* arsenic-selenium glass (28 at.% As and 72 at.% Se): DFT-r2SCAN (remark: a learned potential made the glass) static k value 9.96
* Hf-Al-Si-Zr-O glass (cation ratio Hf:Al:Si:Zr = 62:22:8:8): DFT-r2SCAN (remark: a learned potential made the glass) static k value 15.1